DFT results

Ca4N2ClI (R-3m), (11-20) surface, 7.4 Å film
functional: PBEsol
ionization energy: 3.23 eV

ZrNbSb (I4/mmm, No. 139)
functional: r2SCAN
electronic density of states near the Fermi level (within about 0.4 eV): 0.502 states/eV per atom

La3B2N4 (Immm, No. 71), (100) slab, 5.4 Å slab
functional: N12
remark: doubtful: it includes the strain energy of another functional's geometry
γ_surf: 1.21 J/m2

ordered Mg0.5Zn0.5S0.5Se0.5 (Cm, No. 8), point defect Cu_{Zn} (site 1 of 3), substituted fraction x = 1/9
functional: r2SCAN
computed largest energy gap near the Fermi level: 2.139 eV
computed HOMO-LUMO gap: 0.000 eV